Compound, Symmetry, Case, Functional, Remark, Result
BaSrCa2Zn4Ge4, C2/m, keeping the BaSrCa2Zn4Sn4 lattice, r²SCAN, doubtful, density of states within about 0.4 eV of the Fermi level 0.144 states/eV per atom
PtSSe, P3m1, "[11-20] axis strained by +1%, remaining dimensions unchanged", rev-vdW-DF2, -, calculated band gap 0.0 eV
MoPt3Co2, P-6m2, -, LAK, -, calculated band gap 0.0 eV
YInCO, R-3m, -, PBEsol, -, elastic constant C13 82.58 GPa; elastic constant C33 216.8 GPa; elastic constant C44 54.50 GPa; Poisson's ratio (Hill average) 0.270; longitudinal speed of sound in a polycrystal 6.132 km/s; transverse speed of sound in a polycrystal 3.441 km/s
Zr8Nb, I4/mmm, -, HSE06, -, formation energy 0.2 eV per atom
Ti2CoMg, F-43m, -, WC, -, density of states within about 0.2 eV of the Fermi level 1.277 states/eV per atom; mean Fermi velocity 1.803 10⁵ m/s; spin polarisation near the Fermi level 70.75 %; largest spin moment on one atom 0.777 μB
W2MoSe4Te2, P3m1, +0.75% biaxial strain in the (0001) plane, HSE06+D3, -, volume 23 Å³ per atom
Ta3BC3, Imm2, -, r²SCAN, -, volume 11 Å³ per atom
Au5Cu4Ge2Sb, P3m1, -, PET-OMat-S (machine-learned potential), -, volume 17 Å³ per atom
K4WO5, I4, -1% biaxial strain in the (110) plane, PET-OMat-S (machine-learned potential), -, volume 19 Å³ per atom
Ti3Sn, Pm-3m, -, LDA, -, volume 17 Å³ per atom
HfZrZnCuSn4, Pmm2, -, PBEsol, -, volume 20 Å³ per atom
Ge2HfSiO8, Pmmm, -, HSE06, -, calculated smallest direct gap 3.550 eV
Sr2FeCuO4, C2/m, -, PBE0, -, magnetic moment 0.0 μB per atom
Ag2BrI, -, isolated sheet, MS2, doubtful, ionization energy 6.2 eV
SrCaCr2O8, I-4m2, -, PBEsol, -, calculated smallest direct gap 2.363 eV